Computed values

AgZn5Si [P4/mmm, no. 123] by PET-OMat-S (machine-learned potential) -> volume 16 Å³ per atom
AlCo3Mn2 [Cmmm, no. 65] by DFT-HSE06 (remark: doubtful) -> volume 13 Å³ per atom
PtNb5 [C2/m, no. 12] by MS-PBEl -> volume 17 Å³ per atom
AlGaP2 [I-42d, no. 122] by PET-OMat-S+D3(BJ) (machine-learned potential) -> volume 20 Å³ per atom